Calculated properties

Task: estimate the optB88-vdW//rev-vdW-DF2 result for the reaction Ru(C2H5)Cp(CO)2* → Ru(C2H5)(CO)2* + (Cp)* on Ru(0001) precovered with 1.9 (Cp) per nm² (1.59 nm² cell) (remark: the same calculation in rev-vdW-DF2 missed its lab check on clean surfaces' barriers; DFT didn't follow the whole path; the clean surface's value is doubtful; it binds differently on the clean surface).
Answer: change in apparent activation energy relative to the clean surface, both measured from the gas phase 0.37 eV

Task: estimate the rev-vdW-DF2 result for *CH₃CH₂OH → *CH₃CHOH + *H on N(CH₃)₂*-precovered Mo(110), 4.5 N(CH₃)₂* nm⁻² (surface cell area 1.12 nm²) (remark: this method missed its lab check on clean surfaces' barriers; the layer rearranges into a higher form than its reference, and a lower one may exist; it binds differently on the clean surface).
Answer: change in apparent activation energy relative to the clean surface, both measured from the gas phase 0.72 eV

Task: estimate the r2SCAN+rVV10//rev-vdW-DF2 result for the reaction MoBr₄* + Si* → MoBr₃* + SiBr* on Si-terminated tetragonal MoSi₂(112) precovered with 16.9 Si per nm² (surface cell area 1.24 nm²) (remark: the same calculation in rev-vdW-DF2 missed its lab check on clean surfaces' barriers; the layer has a lower arrangement that the search missed; the surface itself rearranges; the layer rearranges into a lower form than its reference; the clean surface's value is doubtful).
Answer: change in apparent activation energy relative to the clean surface, both measured from the gas phase -1.05 eV

Task: estimate the RPBE//rev-vdW-DF2 result for the CH₃CH(CH₃)O ligand dissociation Ti(CH₃CH(CH₃)O)4* → Ti(CH₃CH(CH₃)O)3* + CH₃CH(CH₃)O* on the Si-terminated (111) surface of C54 TiSi₂ at an H precoverage of 13.2 nm⁻² (surface cell area 1.82 nm²) (remark: the layer has a lower arrangement that the search missed; the saddle has no imaginary mode on a rigid slab; the surface itself rearranges; the search may have missed a lower arrangement of the layer; may include a further rebuilding of the surface; it binds differently on the clean surface).
Answer: change in apparent activation energy relative to the clean surface, both measured from the gas phase 0.33 eV

Q: What does rev-vdW-DF2 give for the reaction SiCH3* → CH3* + Si* on Si-terminated NbSi2(10-12) precovered with 9.8 C per nm² (surface cell area 1.53 nm²) (remark: this method missed its lab check on clean surfaces' barriers; the layer has a lower arrangement that the search missed; the surface itself rearranges; counts from the reactant's rearranged layer; the top may be too high, as its layer is in a higher form than the reactant's; the search may have missed a lower arrangement of the layer; may include a further rebuilding of the surface; the layer is metastable)?
A: The change in apparent activation energy relative to the clean surface, both measured from the gas phase is 1.56 eV.

Q: What does rev-vdW-DF2 give for H₂O₂* decomposition to OOH* + H* over Ir(111) in the presence of coadsorbed ethylcyclopentadienyl (EtCp) at 1.9 nm⁻² (surface cell area 1.61 nm²) (remark: this method missed its lab check on clean surfaces' barriers; it binds differently on the clean surface; the clean surface's cell may differ in width)?
A: The change in apparent activation energy relative to the clean surface, both measured from the gas phase is -0.24 eV.

Q: What does optB88-vdW//rev-vdW-DF2 give for the reaction Rh(EtCp)(chd)* → Rh(cyclo[C(CHCH3)CHCHCHCH])(chd)* + H* on Rh(211) precovered with 7.9 NH per nm² (1.78 nm² cell, chd: 1,3-cyclohexadiene) (remark: the same calculation in rev-vdW-DF2 missed its lab check on clean surfaces' barriers; it binds differently on the clean surface)?
A: The change in apparent activation energy relative to the clean surface, both measured from the gas phase is 3.00 eV.

Q: What does r2SCAN+rVV10//rev-vdW-DF2 give for the reaction SiH3CH3* → SiH2CH3* + H* on Co/Si-terminated CoSi(100) precovered with 3.4 CO per nm² (1.17 nm² cell) (remark: the same calculation in rev-vdW-DF2 missed its lab check on clean surfaces' barriers; the slab's lower magnetic state isn't used; the clean surface's value is doubtful)?
A: The change in apparent activation energy relative to the clean surface, both measured from the gas phase is -0.19 eV.

Q: What does optB88-vdW//rev-vdW-DF2 give for the elementary step Al(N(CH₃)₂)3(ads) → Al(N(CH₃)₂)2(ads) + N(CH₃)₂(ads) on I-precovered Al₃Sc(111) (mixed Al–Sc termination, 5.4 I nm⁻²) (surface cell area 2.03 nm²) (remark: the same calculation in rev-vdW-DF2 missed its lab check on clean surfaces' barriers; it binds differently on the clean surface)?
A: The change in apparent activation energy relative to the clean surface, both measured from the gas phase is 1.55 eV.

Task: estimate the r2SCAN+rVV10//rev-vdW-DF2 result for the Al(CH₃)₂Cl* → Al(CH₃)₂* + Cl* step on Al-terminated Al₃Ti(110) at a N(CH₃)₂ precoverage of 3.6 nm⁻² (surface cell area 1.4 nm²) (remark: the same calculation in rev-vdW-DF2 missed its lab check on clean surfaces' barriers; the layer rearranges into a higher form than its reference, and a lower one may exist; it binds differently on the clean surface; the clean surface's value is doubtful).
Answer: change in apparent activation energy relative to the clean surface, both measured from the gas phase 1.00 eV

Q: What does RPBE//rev-vdW-DF2 give for the reaction Co(tmeda)Cl2* → Co(tmeda)Cl* + Cl* on Si-terminated CoSi2(111) precovered with 8.1 Cl per nm² (1.49 nm² cell, tmeda: tetramethylethylenediamine) (remark: the barrier may be far too high, as the path may not begin at the reactant's lowest pose; the surface itself rearranges; the clean surface was searched harder than the layer; only an estimate, as no saddle converged; it binds differently on the clean surface)?
A: The change in apparent activation energy relative to the clean surface, both measured from the gas phase is 2.52 eV.

Task: estimate the RPBE//rev-vdW-DF2 result for the reaction Cu(dmap)2* + H* → Cu(dmap)* + Hdmap* on Al-terminated θ-CuAl2(001) precovered with 16.4 H per nm² (1.83 nm² cell, Hdmap: 1-dimethylamino-2-propanol, dmap: 1-dimethylamino-2-propoxide) (remark: the barrier may be far too high, as the path may not begin at the reactant's lowest pose; the surface itself rearranges; the layer rearranges into a higher form than its reference, and a lower one may exist; may include a further rebuilding of the surface; the clean surface was searched harder than the layer; the clean surface's cell may differ in width; the clean surface's value is doubtful).
Answer: change in apparent activation energy relative to the clean surface, both measured from the gas phase 4.06 eV

Task: estimate the optB88-vdW//rev-vdW-DF2 result for SiH₂Cl₂* dissociation into SiHCl₂* and H* on Si-terminated Mo₃Si(110) with 8.9 preadsorbed Cl atoms per nm² (surface cell area 1.35 nm²) (remark: the same calculation in rev-vdW-DF2 missed its lab check on clean surfaces' barriers; the barrier may be too low, as DFT didn't follow the whole path; it binds differently on the clean surface).
Answer: change in apparent activation energy relative to the clean surface, both measured from the gas phase 2.98 eV

Task: estimate the RPBE//rev-vdW-DF2 result for the Si₃H₈* → SiH₃SiH₂SiH₂* + H* step on a NiSi(111) slab with Ni/Si termination and 1.9 Me-amd per nm² already adsorbed (1.54 nm² cell, Me-amd: N,N'-dimethylacetamidinate) (remark: the layer rearranges into a higher form than its reference, and a lower one may exist; the search may have missed a lower arrangement of the layer; the saddle is mainly another motion than the bond's breaking; a reactant or product has no intact minimum; the clean surface's cell may differ in width; it binds differently on the clean surface).
Answer: change in apparent activation energy relative to the clean surface, both measured from the gas phase 0.25 eV

Task: estimate the rev-vdW-DF2 result for the reaction H2* + Cl* → HCl* + H* on Al-terminated Al3Ta(110) precovered with 8.6 Cl per nm² (surface cell area 1.4 nm²) (remark: this method missed its lab check on clean surfaces' barriers; the layer has a lower arrangement that the search missed; the surface itself rearranges; may include a further rebuilding of the surface).
Answer: change in apparent activation energy relative to the clean surface, both measured from the gas phase 1.00 eV

Task: estimate the optB88-vdW//rev-vdW-DF2 result for the RhCl₃* + H* → RhCl₂* + HCl* reaction on Al/Rh-terminated RhAl(110) predosed to 11.9 H per nm² (surface cell area 1.01 nm²) (remark: the same calculation in rev-vdW-DF2 missed its lab check on clean surfaces' barriers; the layer rearranges into a higher form than its reference, and a lower one may exist; the clean surface's value is doubtful).
Answer: change in apparent activation energy relative to the clean surface, both measured from the gas phase 1.51 eV